- MoWS2Se2, bismuth on the selenium site (next to 1 Mo and 2 W) in a sheet, sublattice concentration 1/12: DFT-r2SCAN net spin magnetic moment per cell 1 μB, maximum local spin moment 0.138 μB
- ordered Mg0.875Zn0.125S (Cmmm), silver on the magnesium site (site 1 of 4), sublattice concentration 1/21: DFT-r2SCAN net spin magnetic moment per cell 1 μB, maximum local spin moment 0.252 μB
- GaAl5N6 (P31m), carbon on the nitrogen site (site 3 of 3), dopant: C, 5.56%: revPBE net spin magnetic moment per cell 1 μB, maximum local spin moment 0.485 μB
- GeSi5N8 (I-4), Bi substituting for Si (site 2 of 2), 1 in 10: DFT-HSE06 (remark: doubtful) net spin magnetic moment per cell 0.996 μB